Calculated properties

epsilon-indium monoselenide (#187), (0001) biaxial strain, ε = -1.5% | PET-OMAD-S+D3(BJ) (machine-learned potential) | strain energy: 3.185 meV/atom | mean in-plane normal stress in the tension-positive convention: -1.290 GPa
Ga4PBi2Sb (I-42m), at 1 GPa | PET-MAD-S 1.6+D3(BJ) (machine-learned potential) | V/N: 26.9 Å³/atom
Au₂CuSn₃ (#164) | DFT-PBEsol (remark: doubtful: it includes the strain energy of another functional's geometry) | formation enthalpy: -0.16 eV/atom
LaYAl₂O₆ (#123) | SevenNet-0 (machine-learned potential) | frequency of the lowest Γ-point optical mode (negative values denote imaginary frequencies): -85.95 cm^-1
MgB₂F₈ (#164) | SevenNet-0+D3(BJ) (machine-learned potential) | formation enthalpy: -3.03 eV/atom
sodium chloride, external pressure of 3 GPa | DFT (r2SCAN) | calculated energy gap: 6.45 eV; vs experiment: NaCl (rock-salt, Fm-3m) at ambient pressure: band gap = 8.5 eV (approximate)
Mn2AuIn (P4/mmm) | DFT-PBE | D(E) averaged from about 0.4 eV below to about 0.4 eV above EF: 0.589 states/eV per atom | maximum local spin moment: 3.665 μ_B
Y2TiAlO6 (P4/mmm) | SevenNet-l3i5 (machine-learned potential) | V/N: 11.0 Å³/atom
Ta2NbSbO10 (Amm2) | DFT-PBE | crystallographic density Dx: 4.988 g/cm³ | avg. NN distance rNN: 1.883 angstrom | lattice parameter a: 7.193 angstrom | unit-cell edge length b: 7.160 angstrom | unit-cell edge length c: 9.522 angstrom | Sb-site bond length averaged over the 3 nearest neighbours: 1.911 angstrom
brookite TiO2 (Pbca), +2.4% biaxial strain in the (001) plane | DFT-PBEsol (remark: doubtful) | strain energy: 11.20 meV/atom
ZrTaNb₄N₆ (#12) | DFT (r2SCAN) | lattice parameter a: 16.30 angstrom | unit-cell edge length b: 3.132 angstrom | unit-cell edge length c: 5.435 angstrom | crystallographic density Dx: 9.172 g/cm³ | avg. NN distance rNN: 2.196 angstrom | lattice parameter β (conventional cell): 108.3 °
B₂NP (#156) | DFT-PBE | elastic constant C13: 55.29 GPa | elastic constant C33: 643.8 GPa | elastic constant C44: 166.6 GPa